First-principles data

W(CO)6 adsorbed on GaN(0001), with NH2 on three in four of the top Ga atoms and NH3 on the rest, coverage 0.95 per nm², intact by rev-vdW-DF2//r2SCAN+rVV10 (remark: not checked against measurements; the slab has an unscreened polarization field) => adsorption energy (negative if bound) -0.36 eV
SiF3N(CH3)2 adsorbed on the Co/Si termination of CoSi2(110) by RPBE//rev-vdW-DF2 (remark: the same calculation in rev-vdW-DF2 missed its lab check) => adsorption energy E_ads (negative = bound) 0.40 eV, formation energy relative to CH4(g), NH3(g), SiH4(g), HF(g) and H2(g) -1.24 eV